First-principles data

At the r²SCAN+rVV10 level, Ga3Se4 [Amm2] shows a mean atomic volume of 26.9 A^3/atom.
At the DFT-HSE06 level, terbium(III) hydride (TbH₃) [Pm3̄n, no. 223] (remark: 4f levels left out) shows a computed minimum direct band gap of 0.35 eV.